Simulation summary

## elemental tantalum [Im-3m, No. 229], Ta on an interstitial site at the 1/2⟨111⟩ dislocation of screw character, dislocation with b = 1/2⟨111⟩ lying along ⟨111⟩, defect–image distance 8.5 Å along the line
DFT (PBEsol) results
core-centre distance of the minimum-energy site: 3.5 Å
excess Voronoi volume of its most stable site in the clean dislocation core: 0.9 %

## cadmium(II) telluride [F-43m, No. 216], Te vacancy at the Te-core 30° Shockley partial, Burgers vector 1/6⟨112⟩, line direction ⟨110⟩, glide plane (111), lowest-energy core found, one defect per 18.5 Å of line
DFT (r2SCAN) results
distance from the dislocation core center to the most stable site, q = +2: 2.1 Å
excess Voronoi cell volume in the defect-free core at its preferred segregation site (charge state +2): -1.4 %